First-principles data

According to ωB97M(2) with measured sublimation enthalpies, the reaction 3 AlH3(N(CH3)3)(g) + WF6(g) → W(s) + 3 AlHF2(g) + 3 N(CH3)3(g) + 3 H2(g) (remark: the same calculation in ωB97M-V missed its lab check) has a heat of reaction at 298 K (ΔH) of -4.18 eV.
According to ωB97M-V with measured sublimation enthalpies, the reaction 1/2 [RhCl(PF3)2]2(g) + 1/4 [AlH(CH3)2]2(g) → Rh(s) + 1/2 Al(CH3)Cl2(g) + 2 PF3(g) + 1/2 CH4(g) (remark: this method missed its lab check) has a heat of reaction at 298 K (ΔH) of -0.63 eV.
At the CCSD(T) with measured sublimation enthalpies and rev-vdW-DF2's formation energy of the solid level, the overall reaction MoCl4 (g) + 3SiH3CH3 (g) → MoSi2 (s) + SiCl4 (g) + 3H2 (g) + 3CH4 (g) shows a heat of reaction at 298 K (ΔH) of -6.34 eV.
At the ωB97M-V with measured sublimation enthalpies level, the reaction Ru(acac)2(CO)2(g) + 2 BH3(g) → Ru(s) + 2 BH2OC(CH3)(CHC(CH3)(O))(g) + 1/3 CHCCHCO(g) + 2/3 HCHO(g) + 1/2 O2(g) (acac: acetylacetonate) (remark: this method missed its lab check) shows a heat of reaction at 298 K (ΔH) of -0.64 eV.
At the CCSD(T) with measured sublimation enthalpies and rev-vdW-DF2's formation energy of the solid level, the reaction of TiF4(g) with 4 SiCl4(g) and 8 H2(g) to give TiSi2(s), 2 SiF2(g) and 16 HCl(g) shows a heat of reaction at 298 K (ΔH) of 13.19 eV.
At the ωB97M(2) with measured sublimation enthalpies level, the reaction PtF6(g) + 3 (CH3)3CNH2(g) → Pt(cr) + 3 CH3C(CH2)NH2(g) + 3/2 C2H4(g) + 6 HF(g) (remark: the same calculation in ωB97M-V missed its lab check) shows a heat of reaction at 298 K (ΔH) of -5.46 eV.
At the ωB97M(2) with measured sublimation enthalpies level, the reaction Ni(EtCp)2(g) + 39/5 H2(g) → Ni(s) + 28/5 C2H4(g) + 14/5 CH4(g) (remark: the same calculation in ωB97M-V missed its lab check) shows a heat of reaction at 298 K (ΔH) of -0.57 eV.
According to ωB97M(2) with measured sublimation enthalpies, the reaction 1/4 [CuCl]4(g) + 1/2 HCOOH(g) → Cu(s) + 1/2 CO2(g) + HCl(g) (remark: the same calculation in ωB97M-V missed its lab check) has a heat of reaction at 298 K (ΔH) of 0.15 eV.